[r²SCAN+SOC] tetragonal lanthanum oxide chloride, mobile electrons: thermopower at 300 K for a doping level of 1e+18 cm⁻³ = -467 μV K⁻¹, thermopower at 300 K for a doping level of 1e+19 cm⁻³ = -273 μV K⁻¹, thermopower at 300 K for a doping level of 1e+20 cm⁻³ = -106 μV K⁻¹, thermopower at 300 K for a doping level of 1e+21 cm⁻³ = -25 μV K⁻¹
[r²SCAN] monoclinic ordered Ga0.25Al0.75N (Cm), at 300 K: size of cubic forces relative to harmonic forces in per cent for classical thermal motion = 13, percent of heat-carrying phonon scattering due to four-phonon processes = 2, percentage of κ_lat carried by phonon coherences = 0.00
[r²SCAN] CuGa2AsSe2 (I-4m2), at 300 K: lattice contribution to the thermal conductivity parallel to a = 11 W/(m K), lattice thermal conductivity along the b axis = 11 W/(m K), κ_L along c = 7.2 W/(m K)
[r²SCAN+rVV10 and r²SCAN] tetragonal SnHgK2Se4 (I-42m): maximum longitudinal piezoelectric stress coefficient = 0.14 C m⁻², longitudinal piezoelectric d constant maximised over direction = 5.4 pC/N, maximum piezoelectric strain constant in shear = 11.6 pC/N, hydrostatic charge coefficient d_h (absolute value) = 0.0 pC/N, maximum longitudinal piezoelectric voltage coefficient = 58.3 mV m/N, highest electromechanical coupling constant K² (thickness mode) = 0.5 %
[r²SCAN] orthorhombic Ba3B2N4 (barium nitridoborate) (P2_12_12_1): refractive index for polarisation parallel to the a-axis = 2.021, refractive index n_b (E ∥ b) = 2.128, refractive index n_c (E ∥ c) = 1.994
[r²SCAN+U and HSE06] yavapaiite (ferric potassium sulfate): ε(0) = 8.0
[r²SCAN] PbZnF6 (R-3): nearest-neighbour Zn–F distance = 2.01 Å, nearest-neighbour Pb–F distance = 2.08 Å
[HSE06+SOC] Ruddlesden-Popper dibarium stannate, mobile electrons: thermopower at 900 K for a doping level of 1e+18 cm⁻³ = -514 μV K⁻¹, thermopower at 900 K for a doping level of 1e+19 cm⁻³ = -318 μV K⁻¹, thermopower at 900 K for a doping level of 1e+20 cm⁻³ = -141 μV K⁻¹
[r²SCAN+U] BiMn3(BO3)4 (C2), at 300 K: frequency at which the normalised accumulated lattice thermal conductivity reaches 50% = 69 cm-1, frequency at which the normalised accumulated lattice thermal conductivity reaches 90% = 295 cm-1
[r²SCAN+rVV10] tetragonal BiMgSrF (P4/nmm): mean Sr on-site force constant = 71 N/m, mean Mg on-site force constant = 76 N/m, mean Bi on-site force constant = 91 N/m, mean F on-site force constant = 54 N/m
[r²SCAN+U] orthorhombic neodymium orthochromite: formation enthalpy = -3.16 eV atom⁻¹
[r²SCAN] hexagonal WO3 (tungstia) (P6_3cm) (remark: signs depend on the cell's orientation): second harmonic generation (SHG) coefficient d33 = -28.0 pm/V, second harmonic generation (SHG) coefficient d31 = -1.96 pm/V
[r²SCAN+U] orthorhombic CoSr4SbO8 (Cmmm): E_above_hull = 0.0 meV/atom, density ρ = 5.55 g cm⁻³, formation energy with SOC = -2.544 eV atom⁻¹
[HSE] monoclinic ZnCu2SiTe3S (Cm): ion-clamped dielectric constant = 8.45, index of refraction = 2.91, birefringence magnitude = 0.144, below-gap reflectance = 0.238, electronic polarizability α_e = 32.9 Å³ per formula unit
[r²SCAN] trigonal Ir2LaO6 (P-31m) (remark: without LO-TO splitting): ω_max(Γ) = 682 cm-1
[HSE06+SOC] rhombohedral LuCsS2 (R-3m), mobile electrons: maximum power factor divided by relaxation time at 300 K = 11 ×10¹⁰ W/(m K² s), maximum power factor divided by relaxation time at 600 K = 30 ×10¹⁰ W/(m K² s), maximum power factor divided by relaxation time at 900 K = 54 ×10¹⁰ W/(m K² s)
[r²SCAN] Rb2Sn(IO3)6 (R-3), at 300 K: lattice contribution to the thermal conductivity parallel to a = 1.2 W/(m K), lattice thermal conductivity along the b axis = 1.2 W/(m K), κ_L along c = 1.3 W/(m K)
[r²SCAN] monoclinic PuSr2NaO6 (P2_1/c), at 600 K: lattice thermal conductivity κ_L = 1.3 W/(m K), monoisotopic lattice thermal conductivity = 1.3 W/(m K), lattice thermal conductivity κ_L for 100 nm grains = 1.2 W/(m K), lattice thermal diffusivity = 0.49 mm²/s, heat capacity at constant volume (C_v) = 2.68 MJ/(m³ K), heat-capacity-weighted anharmonic phonon linewidth as a percentage of frequency = 7.9
[r²SCAN and HSE06] cubic Cu3B7O13Br (F-43c) (remark: signs depend on the cell's orientation): piezoelectric matrix element d14 (strain-charge form) = 5.4 pC/N
[r²SCAN+rVV10] orthorhombic PbAgNaBr4 (Imma): max. phonon frequency = 196 cm-1, highest long-wavelength LO phonon frequency ω_LO = 196 cm-1, mean vibrational frequency = 91 cm-1, first-moment Debye temperature = 175 K, largest phonon DOS gap = 0 cm-1, zero-point energy = 17.0 meV/atom
[r²SCAN+SOC] cubic RhTiAs (F-43m), holes in the valence band (remark: The undoped crystal's own electrons and holes change the coefficient by 10 μV/K or more up to 10¹⁸ per cm³ at 900 K, and the second set's often at heavier doping and lower temperature too. Those values hang on the gap, and on giving electrons and holes the same relaxation time. r2SCAN usually makes a gap too narrow. HSE06 gives these bands a gap of 1.59 eV): thermopower at 900 K for a doping level of 1e+18 cm⁻³ = 460 μV K⁻¹, thermopower at 900 K for a doping level of 1e+19 cm⁻³ = 550 μV K⁻¹, thermopower at 900 K for a doping level of 1e+20 cm⁻³ = 361 μV K⁻¹, thermopower at 900 K for a doping level of 1e+21 cm⁻³ = 188 μV K⁻¹
[r²SCAN+rVV10] rhombohedral ordered Sr0.375Ca0.625Te (R-3m): single-axis rms displacement u_rms (Sr, 0 K) = 0.045 Å, single-axis rms displacement u_rms (Ca, 0 K) = 0.055 Å, single-axis rms displacement u_rms (Te, 0 K) = 0.041 Å
[r²SCAN] cubic PdCa6O8 (Fm-3m), at 300 K: 50% thermal conductivity accumulation frequency at 100 nm grain size = 111 cm-1, 90% thermal conductivity accumulation frequency at 100 nm grain size = 275 cm-1
[r²SCAN] tetragonal Al2SnB2O6F2 (I4_1/amd), at 600 K: 50% thermal conductivity accumulation frequency at 100 nm grain size = 69 cm-1, 90% thermal conductivity accumulation frequency at 100 nm grain size = 314 cm-1
[r²SCAN] triclinic NiAg2GeS4 (P1), at 300 K: size of cubic forces relative to harmonic forces in per cent for classical thermal motion = 23, percent of heat-carrying phonon scattering due to four-phonon processes = 24, percentage of κ_lat carried by phonon coherences = 22
[r²SCAN] monoclinic Ti6Sr2O11N2 (Cm): C46 = 13.2 GPa
[r²SCAN] hexagonal Rh3LaB2 (P6/mmm): resistivity temperature coefficient α at 300 K = 0.37 % per K, specific electrical resistance at 77 K = 5.6 μΩ cm, lowest 8 nm nanowire resistivity among the three axes at 300 K = 18 μΩ cm, current-weighted average electron MFP ⟨ℓ⟩ at 300 K = 4.6 nm, Drude relaxation time at 300 K = 5.8 fs, κ_e (Wiedemann–Franz, 300 K) = 23 W/(m K)
[r²SCAN+U] rhombohedral NiF3 (nickel(III) fluoride) (R-3): net spin moment = 0.25 μ_B/atom
[r²SCAN] Zn2SiO4 (R-3): single-axis rms displacement u_rms (Zn, 298 K) = 0.087 Å, single-axis rms displacement u_rms (Si, 298 K) = 0.074 Å, single-axis rms displacement u_rms (O, 298 K) = 0.095 Å
[r²SCAN+rVV10] PtGeS3 (C2/m), at 600 K: frequency at which the normalised accumulated lattice thermal conductivity reaches 50% = 65 cm-1, frequency at which the normalised accumulated lattice thermal conductivity reaches 90% = 139 cm-1
[r²SCAN] orthorhombic ThBa3F10 (Cmcm): V/N = 17.2 Å3/atom
[r²SCAN] rhombohedral CrSc3Mg2S8 (R-3m), at 300 K: 50% thermal conductivity accumulation frequency at 100 nm grain size = 76 cm-1, 90% thermal conductivity accumulation frequency at 100 nm grain size = 222 cm-1